Simulation summary

## Rb2PdH4 (P42/mnm), (100) surface, 5.8 Å film
HISS results
calculated minimum direct band gap: 4.575 eV

## (100)-oriented Cd2HgS2Te surface (I-4m2), 4.3 Å film
sX-LDA results
calculated minimum direct band gap: 1.715 eV

## (110)-oriented half-Heusler ZrNiGe surface (F-43m), 4.1 Å film
HSEsol+SOC results
calculated minimum direct band gap: 0.659 eV

## (11-20)-oriented MgYCuP2 surface (P3m1), 12.0 Å film
WC results
calculated minimum direct band gap: 1.103 eV